{"formula": "AuCrTe2", "sg": "R-3m", "case": "(10-10) surface, 6.8 Å film", "xc": "HSE06 hybrid DFT", "remark": "doubtful: it includes the strain energy of another functional's geometry", "surface energy γ [J m⁻²]": 0.6}
{"formula": "NbAs2", "sg": "C2/m", "case": "Mn substituting for Nb, 1 in 16", "xc": "r2SCAN+rVV10", "remark": "doubtful: the moment doesn't fit the electron count, so bands are partly filled on this k-mesh", "total magnetic moment per cell [μB]": 2.404, "largest local magnetic moment (spin contribution) [μB]": 3.345}
{"formula": "CaPd₄Al₆", "sg": "P6̄m2", "case": "neutral Pd-on-Al antisite defect (Pd_Al) (12-fold site), supercell of 33 atoms", "xc": "HISS", "electronic density of states near the Fermi level (within about 0.4 eV) [states/eV per atom]": 0.304}
{"formula": "BaZn₂", "sg": "Imma", "xc": "DFT (PBEsol)", "V/N [A^3/atom]": 24}
{"formula": "WSi2C3", "sg": "Imm2", "case": "(100) surface, 6.1 Å film", "xc": "EV93", "electronic density of states near the Fermi level (within about 0.2 eV) [states/eV per atom]": 0.431}
{"formula": "PdZrSb₂", "sg": "P4/nmm", "case": "(100) slab, 6.3 Å thick", "xc": "HSE12s+SOC", "theoretical energy band gap [eV]": 0.0}
{"formula": "Y₃RuAl₃Sn₂", "sg": "P6̄2m", "case": "(101̄0) slab, 12.4 Å thick", "xc": "r2SCAN meta-GGA", "theoretical energy band gap [eV]": 0.0}
{"formula": "SrNiCuGa", "sg": "R3m", "xc": "r2SCAN meta-GGA", "electronic density of states near the Fermi level (within about 0.4 eV) [states/eV per atom]": 0.510}
{"formula": "Mg₃Sn₅O₈", "sg": "Pm", "case": "neutral Sn vacancy (V_Sn) (site 5 of 5), supercell of 32 atoms", "xc": "HSE06+D3(BJ)", "remark": "doubtful", "theoretical maximum bandgap in the neighbourhood of the Fermi energy [eV]": 0.620}
{"formula": "BaCaZn", "sg": "P4/nmm", "case": "(100) slab, 9.6 Å thick", "xc": "DFT (PBEsol)", "remark": "doubtful", "electronic density of states near the Fermi level (within about 0.2 eV) [states/eV per atom]": 1.012}
{"formula": "Ba2O", "sg": "P4/nmm", "case": "(100) surface, 12.6 Å film", "xc": "DFT (PBEsol)", "work function [eV]": 2.0}
{"formula": "BaSrBiF₂", "sg": "I4mm", "case": "(100) slab, 8.2 Å thick", "xc": "HSE06 hybrid DFT", "work function [eV]": 2.8}
{"formula": "Hg₅Se₃Te₂", "sg": "Cm", "case": "substitutional Ga impurity at the Hg site (Ga_Hg) (site 3 of 3), site fraction 1/15", "xc": "r2SCAN meta-GGA", "unit-cell parameter a [Å]": 7.716, "unit-cell edge length b [Å]": 22.48, "cell parameter along the c axis [Å]": 4.478, "mean dopant-site bond length (CN = 4) [Å]": 2.565, "ΔV/V (per-atom volumes) [%]": -0.311}
{"formula": "Mg2PdAu8", "sg": "C2/m", "xc": "r2SCAN+SOC", "remark": "doubtful: it includes the strain energy of another functional's geometry", "heat of formation [eV per atom]": -0.3}
{"formula": "MoPt5Cu4", "sg": "P4/mmm", "case": "Pd substituting for Pt (site 2 of 3), 20% Pd", "xc": "HSE06 hybrid DFT", "electronic density of states near the Fermi level (within about 0.4 eV) [states/eV per atom]": 0.487}
{"formula": "TiAl2", "sg": "Cmmm", "case": "Cd substituting for Al (site 1 of 3), 1 in 24", "xc": "BLYP", "electronic density of states near the Fermi level (within about 0.4 eV) [states/eV per atom]": 0.502}
{"formula": "kawazulite (Bi₂Te₂Se)", "case": "substitutional I impurity at the Te site (I_Te), site fraction 1/14", "xc": "r2SCAN+D3(BJ)", "unit-cell parameter a [Å]": 4.355, "cell parameter along the c axis [Å]": 30.48, "mean dopant-site bond length (CN = 3) [Å]": 3.248, "ΔV/V (per-atom volumes) [%]": 1.238}
{"formula": "Sc₂Zr₂N₃", "sg": "C2/m", "xc": "SevenNet-0 (machine-learned potential)", "V/N [A^3/atom]": 14}
{"formula": "BaSrRh2Co2Sn4", "sg": "Imma", "xc": "r2SCAN meta-GGA", "V/N [A^3/atom]": 22}
{"formula": "AgIn₂PSe₂", "sg": "I4̄m2", "case": "substitutional Bi impurity at the Se site (Bi_Se), site fraction 1/10", "xc": "HSE06 hybrid DFT", "unit-cell parameter a [Å]": 4.213, "cell parameter along the c axis [Å]": 18.79, "mean dopant-site bond length (CN = 4) [Å]": 2.874, "ΔV/V (per-atom volumes) [%]": 1.469}
{"formula": "B-Ta₂O₅", "sg": "C2/c", "case": "neutral H in an interstitial position (Hᵢ), supercell of 28 atoms", "xc": "DFT (PBEsol)", "remark": "doubtful: the moment doesn't fit the electron count, so bands are partly filled on this k-mesh", "total magnetic moment per cell [μB]": 0.636, "largest local magnetic moment (spin contribution) [μB]": 0.061}
{"formula": "Sr₂Pd₂Zn₃", "sg": "C2/m", "case": "neutral Zn vacancy (V_Zn) (4-fold site), relative to the pure elements, supercell of 28 atoms", "xc": "r2SCAN meta-GGA", "energy of formation [eV]": 1.5}
{"formula": "Ni2Cu4Al9", "sg": "P-3m1", "case": "Cd substituting for Cu (next to 8 Al and 3 Ni), 1 in 12", "xc": "vdW-DF2", "electronic density of states near the Fermi level (within about 0.4 eV) [states/eV per atom]": 0.291}
{"formula": "Ra₂MgSb₂", "sg": "Ibam", "xc": "r2SCAN meta-GGA", "unit-cell parameter a [Å]": 7.631, "unit-cell edge length b [Å]": 14.74, "cell parameter along the c axis [Å]": 7.216}